BiCu2GaSe4 [I-4] / PET-OMat-S (machine-learned potential) / formation enthalpy: -0.3 eV/atom
ordered InSe0.75S0.25 [P3m1] / MACE-MPA-0+D3(BJ) (machine-learned potential) / formation enthalpy: -0.5 eV/atom
Cl3HgTl [Pm-3m] / TPSS (remark: doubtful: it includes the strain energy of another functional's geometry) / formation enthalpy: -0.7 eV/atom
ordered CdS0.5Se0.5 [R-3m] / SevenNet-0 (machine-learned potential) / formation enthalpy: -0.5 eV/atom